Within optB88-vdW, a Mn_Ta center in TaP (#109) (5.56% Mn) is found to have a net spin moment of the cell of 1.941 μB and a largest spin moment on one atom of 2.332 μB. A Cu_Ni center in LiNbO3-type NiTiO₃ (1 in 8) was studied in DFT-r2SCAN (remark: not the ground state; doubtful), where its net spin moment of the cell equals 13 μB and its largest spin moment on one atom equals 1.649 μB. Within DFT-PBEsol, a Zn_Te[0] center in ordered Cd₀.₂₅Zn₀.₇₅Se₀.₇₅Te₀.₂₅ (#160) (32-atom cell) (remark: doubtful: the moment doesn't fit the electron count, so bands are partly filled on this k-mesh) is found to have a net spin moment of the cell of 1.499 μB and a largest spin moment on one atom of 0.164 μB. A Ni_Pd center in Pt₅Pd₃ (#166) (1 in 12) was studied in DFT-r2SCAN (remark: doubtful), where its net spin moment of the cell equals 9.76 μB. An In_Hf center in ferroelectric orthorhombic HfO₂ (1 in 8) was studied in DFT (LDA), where its net spin moment of the cell equals 0.980 μB and its largest spin moment on one atom equals 0.135 μB. Within DFT-PBEsol, Cr substituting for Ti in rutile TiO2 (P42/mnm) (1 in 8) is found to have a net spin moment of the cell of 2 μB and a largest spin moment on one atom of 1.587 μB. A neutral Cd vacancy (site 2 of 2) in Cd2HgS3 (P3m1) (24-atom cell) was studied in DFT-r2SCAN (remark: doubtful: the moment doesn't fit the electron count, so bands are partly filled on this k-mesh), where its net spin moment of the cell equals 1.442 μB and its largest spin moment on one atom equals 0.206 μB. A neutral Zr-on-Ba antisite in Ba2ZrRuO6 (Fm-3m) (30-atom cell) was studied in HSE03, where its net spin moment of the cell equals 4 μB and its largest spin moment on one atom equals 1.222 μB.